First-principles data

HSE gives SnGe7O16 [Pmmm] an energy of formation of -1.7 eV/atom.
r2SCAN, harmonic predicts that BaNb2O6 (barium metaniobate) [Pbam, orthorhombic] has a lowest optical phonon at Γ (negative if imaginary) by r2SCAN of 22 cm⁻¹, a highest phonon at Γ without the LO shift by r2SCAN of 837 cm⁻¹, a lowest phonon among the waves that double the cell (negative if imaginary) by r2SCAN of 22 cm⁻¹, a most imaginary phonon (negative, or 0 if there is none) by r2SCAN of 0 cm⁻¹, a top of the phonon spectrum by r2SCAN of 879 cm⁻¹ and a mean phonon frequency by r2SCAN of 343 cm⁻¹.
HSE predicts that weberite-type Ba2O7U2 has a calculated band gap of 3.5 eV.
r²SCAN gives CoOsAl2 [P4/mmm] a density of 9.96 g/cm³, an energy above competing phases of 22 meV/atom, a cohesive energy of 5.47 eV/atom and a states at Fermi level of 0.36 per eV per atom.